AsCaLi (space group Pnma), (111) surface plane / r²SCAN+rVV10 / surface energy: 1.0 J/m2
AsCuK$_2$ (space group Cmcm) / HSEsol, of the electrons alone, at long wavelengths / birefringence: 0.403 / refractive index: 2.368